We ran HISS on an O vacancy near the interface of a-Al$_2$O$_3$ on In$_2$O$_3$(001) in the bixbyite (Ia-3) structure (interface 1, depth 0.1 Å into a-Al$_2$O$_3$, CN(Al) = 2, CN(In) = 2) (remark: one site in one model; a metastable level in HSE06; includes a wider rearrangement of the stack; not converged with the cell's size; the same calculation in HSE06 missed its lab check) and found that its ε(+1/0) − E$_{VBM}$ of bixbyite In$_2$O$_3$ is 2.99 eV.